Computed values

compound	space group	case	theory	remark	result
Ca$_{3}$PdAg$_{2}$	P4/mmm, tetragonal	Pd-site Pt, 1/4 substitution	PET-OMat-S (machine-learned potential)	-	substitution energy -0.5 eV
SnZnSSe	R3m, rhombohedral	ultrathin sheet, layer count 1	LDA	doubtful	electron effective mass 0.16 electron masses
Cr$_{6}$AlP	Pm$\bar{3}$, cubic	Cr-site Cu, 1/24 substitution	GAM	-	density of states within about 0.4 eV of the Fermi level 0.754 states/eV per atom
NiTl$_{2}$PbO$_{6}$	C2, monoclinic	neutral vacancy on the Tl sublattice, 30-atom supercell	HSE06	-	density of states within about 0.4 eV of the Fermi level 0.004 states/eV per atom; net spin moment of the cell 3 μB; largest spin moment on one atom 0.946 μB
Ti$_{3}$AlP	Cmcm, orthorhombic	-	PBEsol	-	density of states within about 0.4 eV of the Fermi level 0.833 states/eV per atom; shear modulus (Hill average) 52.64 GPa; Young's modulus (Hill average) 137.8 GPa; highest zone-centre vibration of the computed cell 513.6 cm⁻¹; Poisson's ratio (Hill average) 0.309; longitudinal speed of sound in a polycrystal 6.820 km/s
Nb$_{14}$WRh	Cmmm, orthorhombic	neutral W-on-Nb antisite (site 3 of 6), 32-atom supercell	r2SCAN	-	mean outward shift of the defect site's first shell of neighbours -0.028 Å; largest shift of a host atom 0.033 Å
LiYPo$_{2}$	R$\bar{3}$m, rhombohedral	-	HSE06	-	calculated widest gap near the Fermi level 1.410 eV; calculated gap between filled and empty levels 1.410 eV
BaInAs	Pnma	(001) surface, 9.5 Å film	LDA	-	work function 3.7 eV